DFT results

Within PBEsol, YSc2N3 (Cmcm) (remark: without LO-TO splitting) is found to have a maximum zone-center phonon frequency (no LO-TO splitting) of 610 cm⁻¹.
Within PET-OMat-S+D3(BJ) (machine-learned potential), KNa2VO4 (I-42m, #121) (remark: without LO-TO splitting) is found to have a maximum zone-center phonon frequency (no LO-TO splitting) of 793 cm⁻¹.
LuYO4 (Cm, #8) was studied in PBEsol (remark: without LO-TO splitting), where its maximum zone-center phonon frequency (no LO-TO splitting) equals 893 cm⁻¹.
Within PET-MAD-S 1.6 (machine-learned potential), Hf6N5 (C2/m, #12) (remark: without LO-TO splitting) is found to have a maximum zone-center phonon frequency (no LO-TO splitting) of 541 cm⁻¹.
Within PET-OMat-S (machine-learned potential), CuAlSSe (Cc, #9) (remark: without LO-TO splitting) is found to have a maximum zone-center phonon frequency (no LO-TO splitting) of 413 cm⁻¹.
SrRhZn (Pnma, #62) was studied in PET-OMat-S (machine-learned potential) (remark: without LO-TO splitting), where its maximum zone-center phonon frequency (no LO-TO splitting) equals 168 cm⁻¹.
Within MEAM (force field), MnFe8 (I4/mmm, #139) (remark: without LO-TO splitting) is found to have a maximum zone-center phonon frequency (no LO-TO splitting) of 273 cm⁻¹.
Within PBEsol, Al3PAs2 (C2, #5) (remark: without LO-TO splitting) is found to have a maximum zone-center phonon frequency (no LO-TO splitting) of 410 cm⁻¹.
Cs2AgFeCl6 (caesium silver iron chloride) (Fm-3m, #225) was studied in PBEsol (remark: not the ground state; without LO-TO splitting), where its maximum zone-center phonon frequency (no LO-TO splitting) equals 281 cm⁻¹.
RhCuSe4 (P2/m, #10) was studied in PBEsol (remark: without LO-TO splitting), where its maximum zone-center phonon frequency (no LO-TO splitting) equals 272 cm⁻¹.
Within MACE-MPA-0 (machine-learned potential), InGeBr3 (R-3, #148) (remark: doubtful: it relaxed to a cell whose proportions differ from the given one's by over 8%; without LO-TO splitting) is found to have a maximum zone-center phonon frequency (no LO-TO splitting) of 205 cm⁻¹.
Within SG4, CaAuAgIn (F-43m, #216) (remark: without LO-TO splitting) is found to have a maximum zone-center phonon frequency (no LO-TO splitting) of 209 cm⁻¹.
Ru3Rh3Co (R3m, #160) was studied in PBEsol (remark: without LO-TO splitting), where its maximum zone-center phonon frequency (no LO-TO splitting) equals 273 cm⁻¹.
Within PET-OMat-S (machine-learned potential), V4CuTe8 (F-43m, #216) (remark: without LO-TO splitting) is found to have a maximum zone-center phonon frequency (no LO-TO splitting) of 266 cm⁻¹.
CuSn2As3 (Cc, #9) was studied in PBEsol (remark: without LO-TO splitting), where its maximum zone-center phonon frequency (no LO-TO splitting) equals 246 cm⁻¹.
HgZn2SSe2 (Cm, #8) was studied in PBEsol (remark: without LO-TO splitting), where its maximum zone-center phonon frequency (no LO-TO splitting) equals 299 cm⁻¹.
Within r²SCAN+D3(BJ), SbSeO (C2, #5) (remark: without LO-TO splitting) is found to have a maximum zone-center phonon frequency (no LO-TO splitting) of 597 cm⁻¹.
Within PBEsol, MgAg3Ga3 (R-3m, #166) (remark: without LO-TO splitting) is found to have a maximum zone-center phonon frequency (no LO-TO splitting) of 240 cm⁻¹.
Within PBEsol, Ta2NbCN2 (P3m1, #156) (remark: without LO-TO splitting) is found to have a maximum zone-center phonon frequency (no LO-TO splitting) of 682 cm⁻¹.
Within PET-OMat-S (machine-learned potential), Tl2MnGeCl6 (R-3) (remark: not the ground state; without LO-TO splitting) is found to have a maximum zone-center phonon frequency (no LO-TO splitting) of 251 cm⁻¹.
Within PBEsol, ordered In0.4Al0.6Sb (I-4m2, #119) (remark: without LO-TO splitting) is found to have a maximum zone-center phonon frequency (no LO-TO splitting) of 320 cm⁻¹.
Hf2IrSi2 (Immm, #71) was studied in PBEsol (remark: without LO-TO splitting), where its maximum zone-center phonon frequency (no LO-TO splitting) equals 472 cm⁻¹.
Within MACE-MPA-0 (machine-learned potential), Pt7ZnSi2 (I4/mmm) (remark: without LO-TO splitting) is found to have a maximum zone-center phonon frequency (no LO-TO splitting) of 365 cm⁻¹.
SrV2O6 (strontium metavanadate) (C2/c, #15) was studied in PBEsol (remark: without LO-TO splitting), where its maximum zone-center phonon frequency (no LO-TO splitting) equals 978 cm⁻¹.